formula & symmetry & system & theory & remark & result \\
\hline
Al3 In2 P5 & R3m, rhombohedral & (0001) in-plane biaxial strain of +2% & DFT-PBEsol & - & calculated smallest direct gap 1.461 eV \\
molybdenum dioxide & Fm-3m, cubic & - & BLYP & - & largest spin moment on one atom 1.761 μB \\
Ag1 In4 Ta5 & P4/mmm, tetragonal & at 8 GPa & DFT-r2SCAN & - & change in volume -4.628 % \\
In2Ga4SeS5 & Cm & +3.6% shear strain between [010] and [100] & r²SCAN+D3(BJ) & - & calculated band gap 1.49 eV \\
TaPt3Se8 & C2/m & +1.6% uniaxial strain along [001] & DFT (LDA) & - & density of states within about 0.4 eV of the Fermi level 0.326 states/eV per atom \\
Mn1 Se5 Ta1 & P21/m, monoclinic & spin-restricted & DFT (LDA) & - & calculated band gap 0.00 eV \\
Ge1 Mo2 Pd2 Si1 & Pmc21, orthorhombic & - & PET-OMat-S (machine-learned potential) & - & formation energy -0.26 eV/atom \\
Ga6AlPSb6 & Imm2 & -3% biaxial strain in the (001) plane & B3LYP+SOC & - & calculated band gap 1.08 eV \\
Ir1 La1 O6 Sb1 & P312, trigonal & (0001) in-plane biaxial strain of -4.5% & DFT-r2SCAN & - & density of states within about 0.2 eV of the Fermi level 0.545 states/eV per atom; spin polarisation near the Fermi level -99.31 %; largest spin moment on one atom 0.638 μB; energy relative to the unstrained cell 47.99 meV/atom; mean in-plane stress, positive in tension -12.00 GPa \\
Rb3NbO4 & I-42m & - & DD-r²SCANH & - & calculated band gap 6.74 eV \\
Ba1 Cu3 In1 S4 & Ama2, orthorhombic & - & DFT-PBEsol & - & onset of strong absorption (10 per μm) 1.966 eV; reflectance at 589 nm 31.20 %; refractive index at 589 nm 3.414; extinction coefficient at 589 nm 0.606; refractive index at 193 nm 2.077; extinction coefficient at 193 nm 1.759 \\
Ir2 Ti1 & Cmmm, orthorhombic & - & DFT-r2SCAN & - & bulk modulus 287 GPa \\
Al6 Hf1 Ti1 Zn4 & I-42m, tetragonal & - & DFT-HSE06 & - & calculated band gap 0.00 eV \\
Al4 As5 Ga1 & I-4m2, tetragonal & -1% uniaxial deformation along [110] & DFT-r2SCAN & - & mean electron effective mass 0.33 m_e \\
Au1 Cu2 Li1 & I-4m2, tetragonal & - & optB88-vdW & - & density of states within about 0.2 eV of the Fermi level 0.277 states/eV per atom; mean Fermi velocity 9.570 10⁵ m/s \\
Cu2 S4 Ti1 Zn1 & I-4, tetragonal & - & HSE12s & - & volume 19.4 Å³/atom \\
Co1 Te1 Y3 & P21/m, monoclinic & [010]–[100] shear strain: +1.5% & DFT-PBEsol & - & calculated band gap 0.00 eV \\
Nb5 Te4 & I4/m, tetragonal & (001)-plane biaxial strain: +1%, cell clamped out of plane & DFT-PBEsol & - & density of states within about 0.2 eV of the Fermi level 0.592 states/eV per atom; energy relative to the unstrained cell 2.651 meV/atom; mean in-plane stress, positive in tension 2.309 GPa \\
Al6 As1 P5 & Cm, monoclinic & - & PET-MAD-S 1.6 (machine-learned potential) & - & volume 20.9 Å³/atom \\
B1 Ga1 P2 & P-4m2, tetragonal & - & MACE-MPA-0 (machine-learned potential) & - & formation energy -0.18 eV/atom \\
Ca1 F6 Lu1 Na1 & P3, trigonal & - & PET-MAD-S 1.6 (machine-learned potential) & - & lowest optical phonon at the zone centre (negative if imaginary) 63.47 cm⁻¹ \\
Te3 W4 & R-3m, rhombohedral & - & r²SCAN+D3(BJ) & - & density of states within about 0.4 eV of the Fermi level 0.688 states/eV per atom \\
Ag1 Au1 Ga2 Se4 & I-4, tetragonal & +0.75% uniaxial deformation along [100] & SevenNet-l3i5 (machine-learned potential) & - & volume 25.8 Å³/atom \\
Cd2HfZrN4 & P2/m & - & DFT-PBEsol & doubtful & mean electron effective mass 0.82 m_e \\